DFT results

Within DFT (r2SCAN), vacancy-mediated migration of nickel in Mo3Al [Pm-3n, #223] (Mo-site substitutional–vacancy pair, vacancy also on the Mo site) (remark: not checked against measurements; an upper bound; activation energies built on it missed their lab check) is found to have a migration barrier (along [010]) of 2.93 eV, a upper bound on the migration barrier (in all three dimensions) of 3.09 eV and a top of the highest hop in which the guest moves (above the lowest guest-vacancy pair) of 1.91 eV.
Within RPBE, diffusion of the pair of substitutional Ni and a vacancy on Cu sites in bulk θ-CuAl2 (remark: not checked against measurements; a path might leave an antisite behind) is found to have a migration barrier of 1.28 eV.
Within DFT (r2SCAN), diffusion of the interstitial C along the Σ3 (112)[1-10] symmetric tilt grain boundary in L12 Al3Sc (remark: not checked against measurements) is found to have a migration barrier (along [1-10]) of 1.34 eV, a migration barrier (along [11-1]) of 2.05 eV, a migration barrier in the easiest direction minus the bulk's of -0.63 eV and a migration barrier in the easiest direction minus the bulk's, plus the segregation energy of -1.42 eV.
Within DFT (r2SCAN), vacancy-mediated migration of cadmium in RuSi [Pm-3m, #221] (Ru-site substitutional–vacancy pair, vacancy also on the Ru site) (remark: not checked against measurements; activation energies built on it missed their lab check) is found to have a migration barrier (in all three dimensions) of 3.64 eV and a top of the highest hop in which the guest moves (above the lowest guest-vacancy pair) of 3.64 eV.
Within DFT (r2SCAN), Ni migration by the interstitial mechanism in α-quartz GeO2 [P3121] (path: the lowest for long-range travel along one line, charge +2) (remark: not checked against measurements) is found to have a migration barrier of 0.14 eV.
Within PBEsol on r2SCAN geometries, migration of the ruthenium interstitial in Ta4N3 [I4/mmm, #139] (defect rock salt, vacancies ordered) (remark: not checked against measurements; a lower path may be missing) is found to have a migration barrier (within the (001) plane) of 3.06 eV, a migration barrier (in all three dimensions) of 3.75 eV and a solution energy at the highest saddle (against bulk Ru) of 8.99 eV.
Vacancy-mediated migration of antimony in NiSi2 [Fm-3m, #225] (Si-site substitutional–vacancy pair, vacancy also on the Si site) was studied in optB86b-vdW on r2SCAN geometries (remark: not checked against measurements; an upper bound; activation energies built on it missed their lab check), where its migration barrier (in all three dimensions) equals 1.36 eV and its top of the highest hop in which the guest moves (above the lowest guest-vacancy pair) equals 0.92 eV.
W migration by the vacancy mechanism in TaN [P-62m] (on Ta's site, paired with a vacancy of Ta) was studied in HSE06 on r2SCAN geometries (remark: not checked against measurements; a lower path may be missing; a hybrid on so coarse a k-mesh is unreliable in a metal; activation energies built on it missed their lab check), where its migration barrier (within the (001) plane) equals 4.57 eV.